When HfO₂ in the polar orthorhombic Pca2_1 phase ((111) film, +2% biaxial strain, single domain, axis 1 = long axis, axis 3 ∥ P (fluorite reference)) is calculated with r2SCAN+rVV10 (remark: not checked against measurements), the elastic constant C11 is 330 GPa, the elastic constant C22 is 400 GPa, the elastic constant C33 is 395 GPa, the elastic constant C23 is 119 GPa, the elastic constant C13 is 86 GPa and the elastic constant C12 is 117 GPa.

We ran optB88-vdW//rev-vdW-DF2 on the reaction Al(N(CH3)2)(acac)* → Al(acac)* + N(CH3)2* on Al/Sc-terminated Al3Sc(111) (acac: acetylacetonate) (remark: this method puts whole depositions too far uphill) and found that its reaction energy for separately adsorbed reactants and products is 0.60 eV.

When an Al atom (bonded to 3 C, and to O of the surface) of intact adsorbed Al(iBu)3 on α-cristobalite SiO2(101) with 4.9 single silanols per nm² (coverage 0.61 per nm²) is calculated with r2SCAN ΔSCF on r2SCAN+rVV10 geometries (remark: its lab check passed, but had no case like this; its calibration, in a metal, may not carry over), the Al 2p3/2 XPS binding energy referred to the vacuum level of the surface before adsorption and calibrated to a single measured peak is 77.65 eV.

When CF2 adsorbed on bare monoclinic ZrO2(-111) (coverage 0.75 per nm², intact) is calculated with ωB97M-V//r2SCAN+rVV10 (remark: not checked against measurements; partly dissociated, with a bond stretched by over 18%; at best metastable, as a reacted form is lower in r2SCAN+rVV10; a bond of the surface opens), the ΔE_ads (negative means binding) is -1.94 eV.